Computed values

Zr2AlC MAX phase (P63/mmc), +0.5% uniaxial strain along [0001] | r2SCAN | atomic volume: 17.4 A^3/atom